Simulation summary

| Compound | Symmetry | Case | Functional | Remark | Site energy at 1.8 Å from the fault center with 4 Au neighbors [eV] |
|---|---|---|---|---|---|
| Au | Fm-3m, #225 | C interstitial at the (111) CTB, vs. its ground-state site in the bulk crystal | PBEsol on rescaled r²SCAN geometries (VASP) | not checked against measurements | -0.094 |